Simulation summary

Formula  Symmetry  Case  Theory  Remark  Result
Ru  P6$_3$/mmc  O atom adsorption on the (0001) surface, unreconstructed, with the B step (close-packed, with a triangular microfacet), on the vicinal (01-19) surface with terraces 10.5 Å wide on average, between A and B steps in turn, one O per 8.1 Å of step, with O at the step, bonded to 2 Ru of the step's edge and 1 Ru of the step's foot  DFT (PBEsol)  -  height relative to the unrelaxed step edge 0.04 Å; lateral offset from the unrelaxed step edge toward the lower terrace 1.28 Å; closest O-Ru contact 1.98 Å
reaction Ru(chd)(CO)* → Ru(CO)* + chd* on Al-terminated RuAl(100)  -  chd: 1,3-cyclohexadiene  harmonic transition-state theory on r2SCAN+rVV10//rev-vdW-DF2  the same calculation in rev-vdW-DF2 missed its lab check on barriers; only an estimate, as no saddle converged  log10 k$_f$(200 °C) in s⁻¹ -8.8; log10 k$_f$(300 °C) in s⁻¹ -4.8; log10 k$_f$(400 °C) in s⁻¹ -1.9; log10 of the site-normalized backward rate constant in s⁻¹ at unit coverages, 300 °C 4.5